First-principles data

At the PBEsol0 level, Fe substituting for In in delafossite AgInO2 [R-3m] (14.3% Fe) shows a calculated energy gap between occupied and unoccupied states of 2.328 eV, a total spin magnetic moment of the cell of 1 μB and a largest on-site spin moment of 1.030 μB. According to LC-ωPBE, F substituting for O (4-fold site) in KVS2O8 [R-3] (1 in 32) has a calculated energy gap between occupied and unoccupied states of 2.894 eV, a total spin magnetic moment of the cell of 9 μB and a largest on-site spin moment of 1.938 μB. At the HSE06 level, a neutral vacancy on the Cl sublattice in cobalt technetium chloride (CoTcCl6) [P-31m] (24-atom cell) shows a calculated energy gap between occupied and unoccupied states of 1.096 eV, a total spin magnetic moment of the cell of 9 μB and a largest on-site spin moment of 2.679 μB. At the HSE06 level, K3Cd3OCl8 [P1] (close pair) shows a calculated energy gap between occupied and unoccupied states of 2.065 eV, a total spin magnetic moment of the cell of 2 μB and a largest on-site spin moment of 1.013 μB. According to HSE06, Co substituting for Ta in GdTaO4 [P2/c] (1 in 4) has a calculated energy gap between occupied and unoccupied states of 2.000 eV, a total spin magnetic moment of the cell of 30 μB and a largest on-site spin moment of 6.936 μB. According to AK13, Se substituting for In in wolframite InNbO4 (1 in 4) has a calculated energy gap between occupied and unoccupied states of 1.442 eV. According to B1WC, Mg substituting for Ru in strontium ruthenium oxide (SrRu2O6) [P-31m] (25% Mg) (remark: doubtful) has a calculated energy gap between occupied and unoccupied states of 0.167 eV. According to DD-RSH-CAM, Pb substituting for Ta in cubic double perovskite Sr2AlTaO6 (1 in 4) (remark: doubtful: the run may have ended in a false, metastable or unconverged electronic or spin state) has a calculated energy gap between occupied and unoccupied states of 0.000 eV and a largest on-site spin moment of 0.083 μB.